Simulation summary

- Sr2CuAg (P4/mmm): MS2 computed E_g 0.00 eV
- Ba4RhAsBrCl (P2/m): evGW@r2SCAN computed E_g 1.55 eV
- lithium thioantimonate (I-42m): TPSSh computed E_g 3.13 eV
- Lu2SbO2 (I4/mmm): DFT-r2SCAN computed E_g 0.00 eV
- Ge9Si (I-4): DFT-HSE06 computed E_g 0.87 eV
- NaLiSrSiO4 (I-4): DFT-r2SCAN computed E_g 5.37 eV
- Si5C (P-6m2), -3% uniaxial strain along [1-100]: DFT-HSE06 computed E_g 0.00 eV
- ZrMoS2Te2 (P-6m2): DFT-HSE06 computed E_g 0.00 eV
- Mg3HfTi2N6 (C2/m): DFT (LDA) computed E_g 0.45 eV
- FeCuO (P4/nmm): DFT-PBEsol (remark: not the ground state) computed E_g 0.00 eV
- BaCu2Sn2 (C2/m): HSEsol+SOC computed E_g 0.00 eV
- δ-YH2 (Fm-3m): HISS computed E_g 0.00 eV